Computed values

Formula, System, Functional, Remark, Rising-edge energy at 0.25 Mb in the O K-edge absorption spectrum [eV], Center of gravity of the O K-edge absorption from 528 to 548 eV [eV], O K-edge XANES peak energy (peak 1 of 2) [eV], Energy position of oxygen K-edge XANES peak 2 of 2 [eV]
amorphous Ga-Zn oxide (Ga:Zn = 1:2), "O atom (neighbours Ga at 1.86 Å (which has 4 O), Zn at 2.02 Å (3 O), Zn at 2.03 Å (5 O), Zn at 2.15 Å (4 O); 2.67 Å from the defect) at an O vacancy (charge 0; the missing O was bonded to 1 Ga and 3 Zn; nearest metals Zn at 1.5 Å, Ga at 1.7 Å, Zn at 2.2 Å, Zn at 2.2 Å and Zn at 3.3 Å), 1 eV broadening, energy scale calibrated to ZnO's measured peak", r²SCAN with half a core hole, such values missed their lab check; a learned potential made the glass, 531.53, 538.88, 535.6, 537.8